{"formula": "silicon (amorphous, hydrogenated, 10 at.% H, cell formula H₁₂Si₁₀₈)", "case": "reaction Si-Si + H2 → Si-H + H-Si of one molecule with one Si-Si bond, at one 2.44 Å bond picked as typical, with the attacked Si bonded to 4 Si, and the leaving Si to 4 Si at angles of 99°, 107° and 132° to the bond, at the transition state", "xc": "r²SCAN+rVV10", "remark": "a learned potential made the glass; other bonds change too; the highest of 4 saddles", "distance from the attacked Si to the leaving Si [Å]": 2.44, "distance from the attacked Si to the molecule's attacking H [Å]": 1.80, "distance from the molecule's attacking H to the transferred H [Å]": 2.34, "distance from the leaving Si to the transferred H [Å]": 3.30}
{"formula": "amorphous SiC:H dielectric whose H atomic fraction is 42% (represented by Si₄₀C₄₄H₆₀)", "case": "reaction Si-Si + HCl → Si-Cl + H-Si of one molecule with one Si-Si bond, at one 2.39 Å bond picked as typical, with the attacked Si bonded to 2 C and 2 Si, and the leaving Si to 1 H, 2 C and 1 Si at angles of 98°, 116° and 116° to the bond, with the molecule beside it, before it reacts", "xc": "r²SCAN+rVV10", "remark": "the glass is a bond-switching model", "distance from the attacked Si to the leaving Si [Å]": 2.38, "distance from the attacked Si to the molecule's Cl [Å]": 4.92, "distance from the molecule's Cl to the transferred H [Å]": 1.31, "distance from the leaving Si to the transferred H [Å]": 5.34}
{"formula": "Si₄₄O₆₆ model of amorphous SiOₓ with x = 1.5", "case": "reaction Si-Si + NH3 → Si-NH2 + H-Si of one molecule with one Si-Si bond, at one 2.42 Å bond picked for a low transition state, with the attacked Si bonded to 2 O and 2 Si, and the leaving Si to 2 O and 2 Si at angles of 101°, 105° and 125° to the bond, with the molecule beside it, before it reacts", "xc": "r²SCAN+rVV10", "remark": "the glass is a bond-switching model; other bonds change too", "distance from the attacked Si to the leaving Si [Å]": 2.44, "distance from the attacked Si to the molecule's N [Å]": 3.04, "distance from the molecule's N to the transferred H [Å]": 1.02, "distance from the leaving Si to the transferred H [Å]": 2.61}